r2SCAN+rVV10 gives an m-HfO2 (001) slab in vacuum (P21/c, 6 cation layers) (2×1 cell, bare, doped with 1 Si for Hf per 53 Å² cell, dopants in the second cation layer) (remark: not checked against measurements) a Si incorporation energy with uptake of α-cristobalite SiO2 and release of monoclinic HfO2 of 1.232 eV per Si and a vacuum-level offset of the doped film minus that of the undoped film (dopant-side face relative to the opposite face) of -0.23 eV.